First-principles data

r2SCAN gives ZrNa2K2S3Se [Cm, monoclinic] (remark: doubtful) a hole effective mass m_h* harmonically averaged over directions of 3.784 m0.
HSE06 predicts that CuAuPt2 [P4mm, tetragonal] (remark: doubtful: it includes the strain energy of another functional's geometry) has a ΔE_f of -0.08 eV atom⁻¹.
rMS-RPBEl predicts that TiAgNaRb2Se4 [C222, orthorhombic] has a ΔE_f of -1.07 eV atom⁻¹.
PBEsol predicts that Ti2Ba3S7 [I4/mmm, tetragonal] (lattice fixed to that of Ba3Hf2S7) has a calculated band gap of 0.00 eV.
PET-OMat-S+D3(BJ) (machine-learned potential) gives SnTiS4 [P3m1, trigonal] (remark: without LO-TO splitting) a top zone-centre optical mode of 375 cm^-1.
r2SCAN predicts that BiTaNa2O6 [R3, rhombohedral] (at 4 GPa) has a volume per atom of 12.1 Å³/atom.
AM05 predicts that Ni3CuMo2Ti6 [I4mm, tetragonal] has a calculated band gap of 0.00 eV.
r2SCAN gives Mg2Zn2STe2Se [Pm] a ΔE_f of -0.96 eV atom⁻¹.
PBEsol predicts that Na2YScSe4 [P2/m] has a hole effective mass m_h* harmonically averaged over directions of 0.384 m0, a Hill shear modulus of 27.87 GPa, a Young's modulus E in the Hill approximation of 68.96 GPa, an isotropic Poisson ratio (VRH) of 0.237, a speed of sound (longitudinal, polycrystalline) of 4.317 km/s and a polycrystalline transverse sound velocity of 2.534 km/s.
rVV10 gives In2ZnGeO6 [P-3m1, trigonal] a ΔE_f of -1.35 eV atom⁻¹.
PBEsol gives SnIn2Ag [Cm, monoclinic] (remark: without LO-TO splitting) a top zone-centre optical mode of 131 cm^-1.
PET-OMat-S (machine-learned potential) predicts that MnPdNi2 [P4/mmm] (remark: without LO-TO splitting) has a top zone-centre optical mode of 257 cm^-1.
rev-vdW-DF2 gives Bi2O2BrI [P4mm] a calculated density of 7.904 g/cm3, a mean distance to the closest neighbouring atom of 2.661 Å, a lattice parameter along the a axis of 3.978 Å, a lattice parameter c of 8.720 Å and an average distance from the Bi site to its 4 nearest neighbors of 2.348 Å.
PET-OMat-S (machine-learned potential) predicts that NbTiGeC [P-3m1, trigonal] has a ΔE_f of -0.69 eV atom⁻¹.
rVV10 predicts that VZr2Se5S [Cm] has a ΔE_f of -1.10 eV atom⁻¹.
r2SCAN+D3(BJ)-ATM predicts that ZrHfSr2O6 [Cm, monoclinic] has a frequency of the highest optical mode at Γ in the computed cell of 663.0 cm^-1 and an energy of mixing ΔE_mix (reference states: SrZrO3 and SrHfO3, both in space group C2/m) of 0.198 meV per atom.